Simulation summary

crystal; functional; shortest adsorbate-surface Al-Al bond length [angstrom]; shortest adsorbate-to-substrate Al–Sc bond distance [angstrom]; shortest adsorbate-to-substrate C–Sc bond distance [angstrom]; shortest adsorbate-to-substrate H–Sc bond distance [angstrom]; maximum Al–C bond distance in the adsorbate [angstrom]; largest C-C bond length inside the adsorbate [angstrom]
Al(C2H5)3 adsorbed on the Al/Sc termination of Al3Sc(111); rev-vdW-DF2; 2.91; 3.05; 2.64; 2.15; 2.06; 1.54